First-principles data

tetragonal TiIn3 in I4/mmm
functional: GGA-PBEsol
c13: 47.22 GPa
c33: 143.9 GPa
c44: 45.57 GPa
ν_VRH: 0.264
polycrystalline longitudinal elastic wave velocity vl: 4.312 km/s
polycrystalline shear wave velocity: 2.443 km/s

hexagonal lithium arsenide in P63/mmc
functional: HSE
calculated direct band gap: 2.523 eV